Simulation summary

| crystal | system | functional | remark | result |
|---|---|---|---|---|
| gas-phase dissociative electron attachment e⁻ + SnMe2(OH) → SnMe2 + OH⁻ | - | r2SCAN-D4//ωB97X-D3(BJ) | not checked against measurements | thermochemical threshold energy at 0 K 1.31 eV |
| amorphous Si46N32C26H28 (SiCN:H, [H] = 21 at.%) | one N2 molecule, at one cell's bottleneck, in a ring of 8 Si, 4 C and 4 N atoms, centred 1.53 Å from the nearest atom of the undisturbed glass, closest contact N to H 1.92 Å, at the transition state | r2SCAN+rVV10 | the glass is a bond-switching model; for the intact gas, which may also react with the glass | Bader charge of the molecule -0.13 e; bond length in the molecule 1.118 Å; largest displacement of an atom of the glass 0.51 Å; strain energy of the glass 0.66 eV |
| Cu(111) (clean surface) | reaction MeSO3H → O3SMe* + H* (by O-H scission; MeSO3H = methanesulfonic acid), 0.88 nm² cell | optB88-vdW//r2SCAN+rVV10 | r2SCAN+rVV10 missed its lab check on barriers | activation barrier (from the adsorbed state) 0.48 eV; transition-state energy (relative to the separated reactants) -0.10 eV |
| bare Ru(0001) slab | F atom (bonded to Mo) of intact adsorbed MoF6, coverage 0.99 per nm² | r2SCAN on r2SCAN+rVV10 geometries | at best metastable, as a reacted form is lower | Bader charge of F (ground state) -0.57 e; Bader charge of F (with the core hole, counting its charge) 0.03 e; adsorbate's gain of Bader electrons with the core hole (which overstates the charge transfer) 0.87 |
| the gas-phase ion-pair formation e⁻ + GaMe(iBu) → Ga(iBu)⁺ + CH3⁻ + e⁻ | - | r2SCAN-D4//ωB97X-D3(BJ) | not checked against measurements | thermochemical threshold energy at 0 K 8.68 eV |
| O⁻ formation from gaseous Ir(O)H2 by electron-induced ion-pair dissociation, leaving IrH2⁺ | - | ωB97M-V//ωB97X-D3(BJ) | not checked against measurements | thermochemical threshold energy at 0 K 11.69 eV |
| gas-phase reaction Si(CH3)4 + HCOOH → Si(CH3)3(OCHO) + CH4 | - | transition-state theory with Eckart tunneling on PW6B95-D3(BJ)//ωB97X-D3(BJ) | the same calculation in ωB97M-V missed its lab check on rates | log10 of the rate constant in cm³ molecule⁻¹ s⁻¹ (100 °C, high-pressure limit) -37.6; log10 of the rate constant in cm³ molecule⁻¹ s⁻¹ (200 °C, high-pressure limit) -32.8; log10 of the rate constant in cm³ molecule⁻¹ s⁻¹ (300 °C, high-pressure limit) -29.5; log10 of the rate constant in cm³ molecule⁻¹ s⁻¹ (400 °C, high-pressure limit) -27.2 |
| clean Si0.5Ge0.5(001)-2×1 | band of the Si-H stretch of SiH bonded to Ge and two Si (one mode per cell) at the reacting site after the step AsH3(g) → AsH2* + H* (at the two atoms of one dimer (bare Si and bare Si)), 2.5 nm² cell | r2SCAN+rVV10 | the product may have lower forms | harmonic wavenumber 2161 cm-1; anharmonic wavenumber (Morse estimate) 2081 cm-1; harmonic wavenumber with D in place of H 1555 cm-1 |